Within DD-r²SCAN + one-dimensional multiphonon theory with HSE06 coupling, a pair made of substitutional Ca on the Hf site and H in an interstitial position (Ca_{Hf}–H_{i}) in monoclinic HfO2 (net spin moment: 1 μB for charge +2, 0 μB for charge +1) (remark: the same atoms are lower as another defect; the host also self-traps holes; from an extrapolated curve; such values missed their lab check badly, and real capture can be far faster) is found to have a direct NMP hole capture cross section, 300 K, charge state +1 of 3.3e-17 cm².